Formula, System, Theory, Remark, Result
dissociative ionization of gaseous GeClBr2 into GeBr2 + Cl⁺ + 2 e⁻ by electron impact, -, r2SCAN-D4//ωB97X-D3(BJ), not checked against measurements, thermochemical threshold energy at 0 K 15.24 eV
bare CoSi2(111) slab whose topmost trilayer is Si–Co–Si, "surface Co atom (bonded to 7 Si, and to S of the adsorbate; 0.2 Å below the adsorbate-free surface's top heavy atom) beside intact adsorbed SOCl2, coverage 0.91 per nm²", r2SCAN on r2SCAN+rVV10 geometries, "at best metastable, as a reacted form is lower", "Bader charge of Co (ground state) -0.61 e; Bader charge of Co (with the core hole, counting its charge) -0.42 e"
Al(CH3)2F on Al-terminated Al3Ta(110), -, RPBE//rev-vdW-DF2, the same calculation in rev-vdW-DF2 missed its lab check on binding energies, harmonic free energy of adsorption at 10 Pa (200 °C) 0.65 eV; harmonic free energy of adsorption at 10 Pa (300 °C) 0.94 eV; harmonic free energy of adsorption at 10 Pa (400 °C) 1.22 eV
a Ge dangling bond (backed by two Ge and one Si) near the interface of SiO2 on relaxed Si0.25Ge0.75(001), "0.5 Å into the Si0.25Ge0.75 from interface 2, total charge 0, reaction: Ge• + H2 → Ge-H + H", LC-ωPBE + transition-state theory with a kT/h prefactor, "one path at one site in one model; the released atom ends up bonded, not free; the same calculation in HSE06 missed its lab check", log10 of the zero-point-corrected reverse rate per second (at 125 °C) -5.3; log10 of the zero-point-corrected reverse rate per second (at 400 °C) 2.4
amorphous SiO2 with 4.1 OH/nm², "reaction O-H* + MoO2Cl2 → O-MoO2Cl* + HCl at a full inhibitor layer of butyltrihydroxysilane (bound by Si(nBu)(OH)3 + H* → SiC4H11O2* + H2O; 2.8 per nm²), 1.45 nm² cell, gas at 10 Pa", transition-state theory on optB88-vdW//r2SCAN+rVV10, not checked against measurements; an unconfirmed saddle; one patch of a glass that a learned potential made; the slab has a lower form; with estimated vibrations, log10 of the rate constant of the reaction from the adsorbed state in s⁻¹ (400 °C) 3.1
amorphous 1:1:2 indium-gallium-zinc oxide, "O atom (neighbours Zn at 1.90 Å (which has 3 O), Zn at 1.98 Å (4 O), Zn at 2.00 Å (4 O), In at 2.24 Å (6 O); 2.55 Å from the defect) at an O vacancy (charge +2; the missing O was bonded to 2 In and 2 Zn; nearest metals Zn at 2.1 Å, In at 2.1 Å, In at 2.5 Å, Zn at 2.7 Å and Zn at 3.3 Å), 1 eV broadening, energy scale calibrated to ZnO's measured peak", r2SCAN with a full core hole, not checked against measurements; a learned potential made the glass, peak cross-section of the O K-edge absorption (1st of 3 peaks) 0.92 Mb; peak cross-section of the O K-edge absorption (2nd of 3 peaks) 0.75 Mb; peak cross-section of the O K-edge absorption (3rd of 3 peaks) 0.50 Mb
(0001) surface of ruthenium carrying 1.0 F per nm² on the terrace, "etch step *RuOF + *F → RuOF2(g) (the Ru is an adatom, and takes F from the terrace), 1.01 nm² cell", r2SCAN+rVV10, -, zero-point correction to the activation barrier 0.00 eV
aqueous cleavage of the Si-As bond of SiH2(OH)-AsH2 (a cluster model of arsenic-doped silicon) by HF2⁻, "3 further explicit waters, etchant at 1 mol/L, associative path", r2SCAN-D4/SMD//B3LYP-D4, this method missed its lab check, "Gibbs energy barrier at 25 °C (largest rise from the reactants or any minimum reached first) 42.7 kJ/mol; log10 of the Eyring rate per bond in s⁻¹ (25 °C, 1 mol/L of etchant) 5.3"